compound	symmetry	system	method	net magnetization [Bohr magnetons per atom]
GdVO4	I41/amd	(100) surface, 10.8 Å film	DFT (r2SCAN)	1.17
rhombohedral VTlF₂	No. 166	(112̄0) face, slab thickness = 9.8 Å	HSEsol	0.76
trigonal Fe₂Co₂PtNi	No. 164	(112̄0) face, slab thickness = 8.1 Å	DFT-PBEsol	1.64
NpS2	P4/nmm	-	PBEsol+SOC	1.03